First-principles data

Compound; Space group; System; Method; Remark; Result
ordered CdSe₀.₅Te₀.₅; No. 166; -; DFT (PBE); -; "density of states within about 0.2 eV of the Fermi energy 0.310 states/eV per atom; Fermi-surface average of vF 4.499 10⁵ m/s"
ZnNiB; No. 31; -; DFT (PBEsol); -; density of states within about 0.2 eV of the Fermi energy 0.339 states/eV per atom
HgSnSeTe; No. 160; -; SCAN; -; density of states within about 0.2 eV of the Fermi energy 0.394 states/eV per atom
CaAl₂Ge₂; No. 164; -; WC; -; density of states within about 0.2 eV of the Fermi energy 0.119 states/eV per atom
ordered Sn₀.₅Ge₀.₅; No. 44; -; r2SCAN+SOC; -; density of states within about 0.2 eV of the Fermi energy 0.070 states/eV per atom
WOS; No. 65; -; DFT (PBEsol); -; density of states within about 0.2 eV of the Fermi energy 0.346 states/eV per atom
GeWO5; Amm2; -; DFT (PBEsol); -; density of states within about 0.2 eV of the Fermi energy 0.119 states/eV per atom
ScPb₂PSe₆; No. 225; keeping the ScPb₂PS₆ lattice; DFT (PBEsol); -; density of states within about 0.2 eV of the Fermi energy 0.397 states/eV per atom
WMo₂ReSe₈; -; atomically thin sheet; DFT (PBE); -; density of states within about 0.2 eV of the Fermi energy 0.402 states/eV per atom
LaPbAlNbO6; F-43m; at 20 GPa; DFT (PBE); -; density of states within about 0.2 eV of the Fermi energy 0.479 states/eV per atom
ZrTi2VC4; Pmmm; -2.4% biaxial strain in the (001) plane; DFT (PBE); -; "density of states within about 0.2 eV of the Fermi energy 0.309 states/eV per atom; strain-induced change in total energy 21.41 meV/atom; avg. in-plane stress (+ = tension) -14.01 GPa"
PtNi₅; No. 10; -; TPSS; -; "density of states within about 0.2 eV of the Fermi energy 1.506 states/eV per atom; spin polarization near EF -73.50 %; largest local spin magnetic moment μ_spin 0.734 μ_B"
Pt; -; biaxially strained by -1.5% in the (001) plane; WC; -; "density of states within about 0.2 eV of the Fermi energy 1.847 states/eV per atom; Fermi-surface average of vF 4.099 10⁵ m/s"
VNbC2; P-6m2; -; DFT (PBEsol); -; "density of states within about 0.2 eV of the Fermi energy 0.589 states/eV per atom; Fermi-surface average of vF 4.334 10⁵ m/s; Drude plasma energy ħω_p averaged over directions 5.405 eV; basal-plane Drude plasma energy ħω_p 4.671 eV; Drude plasma frequency for light polarized along c 6.635 eV; bulk resistivity × MFP, directional mean 8.227 10⁻¹⁶ Ω m²"
S; Pm-3m; -; DFT (r2SCAN); -; "density of states within about 0.2 eV of the Fermi energy 0.436 states/eV per atom; Fermi-surface average of vF 15.38 10⁵ m/s"
Ta₂NbC₃; No. 139; strained +4.5% in shear between [100] and [001]; PW91; -; density of states within about 0.2 eV of the Fermi energy 0.288 states/eV per atom
ordered Ba₀.₅Sr₀.₅Si₂; No. 10; -; rSCAN; -; density of states within about 0.2 eV of the Fermi energy 0.234 states/eV per atom
LiMg; No. 187; biaxially strained by +1.5% in the (10-10) plane; DFT (PBE); -; "density of states within about 0.2 eV of the Fermi energy 0.473 states/eV per atom; Fermi-surface average of vF 8.242 10⁵ m/s; strain-induced change in total energy 0.756 meV/atom; avg. in-plane stress (+ = tension) 0.389 GPa"
Pb2Al; I4/mmm; -; DFT (LDA); -; density of states within about 0.2 eV of the Fermi energy 0.596 states/eV per atom
CsCl-type RuSi; Pm-3m; +3.6% shear strain between [001] and [110]; DFT (LDA); doubtful; density of states within about 0.2 eV of the Fermi energy 0.116 states/eV per atom
PbTaCSn; No. 156; -; DFT (PBE); -; density of states within about 0.2 eV of the Fermi energy 0.640 states/eV per atom
RbCuTaN₂; No. 115; -; WC; -; density of states within about 0.2 eV of the Fermi energy 0.610 states/eV per atom
Ru₃Pd₂Ge₂Si₃; No. 65; -; DFT (PBE); -; density of states within about 0.2 eV of the Fermi energy 0.325 states/eV per atom
InCuO; No. 67; at 1.5 GPa; DFT (PBE); doubtful; density of states within about 0.2 eV of the Fermi energy 0.110 states/eV per atom